First-principles data

trigonal KTlMo2O8 (space group P-3m1, No. 164) by r2SCAN+SOC => valence-band spin splitting 0.00 meV, k-linear spin-splitting coefficient of the valence band 0.00 eV Å, conduction-band spin splitting Δ_c 0.00 meV, spin-splitting parameter α of the conduction band 0.00 eV Å
monoclinic Nb4OTe9I4 (space group C2/c, No. 15) by r2SCAN+SOC => valence-band spin splitting 0.00 meV, k-linear spin-splitting coefficient of the valence band 0.00 eV Å, conduction-band spin splitting Δ_c 0.00 meV, spin-splitting parameter α of the conduction band 0.00 eV Å
KAgThS3 (space group Cmcm) by r2SCAN+SOC => valence-band spin splitting 0.00 meV, k-linear spin-splitting coefficient of the valence band 0.00 eV Å, conduction-band spin splitting Δ_c 0.00 meV, spin-splitting parameter α of the conduction band 0.00 eV Å
monoclinic CaPdO3 (space group P2_1/m, No. 11) by r2SCAN+SOC => valence-band spin splitting 0.00 meV, k-linear spin-splitting coefficient of the valence band 0.00 eV Å, conduction-band spin splitting Δ_c 0.00 meV, spin-splitting parameter α of the conduction band 0.00 eV Å
triclinic C5H14Cl2N2O3Pt (space group P-1, No. 2) by r2SCAN+SOC => valence-band spin splitting 0.00 meV, k-linear spin-splitting coefficient of the valence band 0.00 eV Å, conduction-band spin splitting Δ_c 0.00 meV, spin-splitting parameter α of the conduction band 0.00 eV Å
hexagonal Tl3PO4 (space group P6_3, No. 173) by r2SCAN+SOC => valence-band spin splitting 14 meV, conduction-band spin splitting Δ_c 21 meV
rhombohedral Ca3Zr3WN8 (space group R-3m, No. 166) by r2SCAN+SOC => valence-band spin splitting 0.00 meV, k-linear spin-splitting coefficient of the valence band 0.00 eV Å, conduction-band spin splitting Δ_c 0.00 meV, spin-splitting parameter α of the conduction band 0.00 eV Å
triclinic C19H17NS (space group P-1, No. 2) by r2SCAN+SOC => valence-band spin splitting 0.00 meV, k-linear spin-splitting coefficient of the valence band 0.00 eV Å, conduction-band spin splitting Δ_c 0.00 meV, spin-splitting parameter α of the conduction band 0.00 eV Å